| formula | space group | case | theory | remark | E_surf [J m⁻²] |
|---|---|---|---|---|---|
| MgSc2ON2 | P21/m | (101) surface | r²SCAN | - | 1.15 |
| Ti₅FeSb₆ | P3̄m1, #164 | (011̄3) surface | r²SCAN | - | 1.12 |
| Sc₂NiCu | P4/mmm, #123 | (1 0 3) surface, NSP calculation | r²SCAN | - | 1.50 |
| hexagonal Cr₅Si₃ | - | (112̄2) surface | r²SCAN | - | 2.09 |
| orthorhombic BeSiN₂ | - | (3 2 0) surface | r²SCAN | may be polar | 2.80 |
| Co₁₅Ni₂Pd | P3̄1m, #162 | (0001) surface | r²SCAN | - | 2.00 |
| C₂₈H₃₀O₂N₈Se₈S₄ | P1̄, #2 | (0 1 1̄) surface | r2SCAN+rVV10 | - | 0.15 |
| SrYCuFeO₅ | P4mm, #99 | (1 0 2) surface | r2SCAN+U | - | 1.08 |
| BeB₉O₁₃(OH)₃ | P1, #1 | (1 0 0) surface | r²SCAN | - | 0.44 |
| KNa₂Sb | Fm3̄m, #225 | (3 3 1) surface | r²SCAN | - | 0.37 |
| LuSbO₄ | P2/c, #13 | (0 1 0) surface | r²SCAN | - | 1.21 |
| La₃Cu₂In₃ | P6̄2m, #189 | (101̄1) surface | r²SCAN | - | 0.95 |
| Mn₄Ir₃Al | I4̄m2, #119 | (0 0 1) surface | r²SCAN | - | 2.22 |
| Zr₃O | R3̄m, #166 | (123̄2) surface | PBEsol | - | 1.91 |
| CrMoF₆ | R3̄, #148 | (011̄2) surface | r2SCAN+U | - | 0.94 |
| MgZr₂O₂N₂ | F4̄3m, #216 | (1 0 0) surface | r²SCAN | may be polar | 1.61 |
| V₂MoIn | Fm3̄m, #225 | (2 1 0) surface | r²SCAN | - | 2.06 |
| FeGa | P4/mmm | (211) surface | r²SCAN | - | 1.53 |
| Pb₂ReTcO₆ | Imma, #74 | (0 1 1) surface | r²SCAN | - | 0.94 |
| Ni₄SeS₃ | P6̄m2, #187 | (101̄2) surface | r²SCAN | may be polar | 0.82 |
| BaCaSi | P6̄2m, #189 | (112̄1) surface | r²SCAN | - | 0.66 |
| ZrMnAs2 | P-3m1 | (01-11) surface | r²SCAN | - | 0.58 |
| ZrTiO₄ | P2/c, #13 | (0 1 1) surface | r²SCAN | - | 0.73 |
| Ag2TeO3 | P21/c | (100) surface | r²SCAN | - | 0.27 |
| Cs₂SrCdI₆ | R3, #146 | (101̄7) surface | r2SCAN+rVV10 | - | 0.19 |
| ZrTe | I4₁md, #109 | (1 1 2) surface | r²SCAN | - | 1.09 |
| CaNi₄Ga₂ | P4₂/mnm, #136 | (2 0 1) surface, NSP calculation | r²SCAN | - | 1.53 |
| ScNiBe₂ | R3̄m, #166 | (0001) surface, NSP calculation | r²SCAN | - | 2.17 |
| Ra₂Ba₄Au₃Sb₃ | P3̄m1, #164 | (112̄0) surface | r2SCAN+rVV10 | - | 0.61 |
| (NH₄)₃Ta₃Cl₁₀ | R3̄m, #166 | (213̄1) surface | r²SCAN | - | 0.10 |
| CaFe2Si2 | I4/mmm | (105) surface | r²SCAN | - | 1.48 |
| Sr₂Ca₂MnTiGe₂O₁₂ | P1, #1 | (1 0 1̄) surface | r²SCAN | - | 1.28 |